HSE06 on r2SCAN geometries predicts that a Ga atom (bonded to 4 O; 3.97 Å from the defect) at an O vacancy holding one H (charge +1; as H on metal; the missing O was bonded to 3 In and 1 Ga; nearest metals Ga at 1.9 Å, In at 2.5 Å, In at 2.5 Å, In at 2.6 Å and Ga at 3.3 Å) in low-density a-InGaZnO4 (ρ = 5.53 g/cm³) (remark: such values missed their lab check; a learned potential made the glass) has a C_Q (e²qQ/h) of ⁷¹Ga of 24.5 MHz.
transition-state theory on r2SCAN+rVV10 predicts that the reaction Si-O + H2 → Si-H + H-O of one molecule with one Si-O bond in SiO2 (amorphous) (for one representative 1.63 Å Si–O bond, attacked Si coordinated by 4 O, leaving O by 2 Si, Si–O–Si angle 128°) (remark: not checked against measurements; a learned potential made the glass; no tunnelling or back reaction) has a log₁₀(k_0/s⁻¹) at 25 °C, with the zero-point term absorbed into the prefactor k_0 of 9.0, a log10 of the reaction rate constant k in s⁻¹ at 400 °C, starting from the molecular precursor state beside the bond of -10.8, a log10 of the reaction rate per bond in s⁻¹ at 400 °C, in equilibrium with the gas at 1 bar of -12.8, a log₁₀(k_0/s⁻¹) at 400 °C, with the zero-point term absorbed into the prefactor k_0 of 9.0, a log10 of the reaction rate constant k in s⁻¹ at 900 °C, starting from the molecular precursor state beside the bond of -2.5 and a log10 of the reaction rate per bond in s⁻¹ at 900 °C, in equilibrium with the gas at 1 bar of -4.6.